orthorhombic chromium monoboride was studied in PET-OMat-S (machine-learned potential), where its lowest zone-center optical phonon frequency (negative if imaginary) equals 279.3 cm-1.
Within HISS, ScAgGa (space group Cmcm) is found to have a theoretical energy gap of 0.00 eV.
TiSn3O8 (space group C222) was studied in PBE0, where its ω_max(Γ) of the simulation cell equals 804.9 cm-1 and its TiO2–SnO2 mixing energy (I41/amd endmembers as reference) equals 18.36 meV per atom.
Ba2CoAuN (space group P4/mmm) was studied in rev-vdW-DF2 (remark: doubtful: it includes the strain energy of another functional's geometry), where its enthalpy of formation equals -0.65 eV per atom.
Within GGA-PBEsol, Hf3Zn2In (space group P4/mmm) (+1% uniaxial strain along [001]) is found to have a mean atomic volume of 18.5 A^3/atom.
Within r2SCAN meta-GGA, CoNiB2 (space group Amm2) is found to have a maximum first-shell Co–neighbour separation r_max of 2.136 Å.
Cu3Mn (space group R-3m) was studied in r2SCAN meta-GGA (remark: not the ground state), where its D(E) averaged from about 0.2 eV below to about 0.2 eV above EF equals 0.435 states/eV per atom, its mean Fermi velocity ⟨vF⟩ equals 5.041 10⁵ m/s, its spin polarisation near the Fermi level equals -34.61 % and its maximum site-projected spin moment equals 3.909 μ_B.
CsAgC2 (space group P4/mmm) was studied in SevenNet-l3i5 (machine-learned potential), where its enthalpy of formation equals 0.28 eV per atom.
BaBiO2I (space group I4mm) (shear strain of +2.25% between the [100] and [001] directions) was studied in GGA-PBEsol, where its theoretical energy gap equals 1.96 eV.
ZrPd2Ga (space group Fm-3m) was studied in sX-LDA, where its theoretical energy gap equals 0.00 eV.
Within HSE06 hybrid DFT, WCoPt (space group Imm2) (-2% [010] uniaxial strain) is found to have a theoretical energy gap of 0.00 eV.
HfTi2Pt4Bi4 (space group I-42m) was studied in PET-MAD-S 1.6 (machine-learned potential) (remark: without LO-TO splitting), where its highest-frequency Γ mode without LO–TO splitting equals 210 cm-1.